Calculated properties

Hf3Zr3N6SO2 in #8 / MACE-MPA-0+D3(BJ) (machine-learned potential) / incompressibility 189 GPa
Ni3Zn2Al in P4/mmm / MACE-MPA-0 (machine-learned potential) / incompressibility 142 GPa
Cd2Zn2SeS3 in Fmm2 / PET-OMat-S (machine-learned potential) / incompressibility 57 GPa
CrAlO2Cl2 in #25 / MACE-MPA-0+D3(BJ) (machine-learned potential) / incompressibility 33 GPa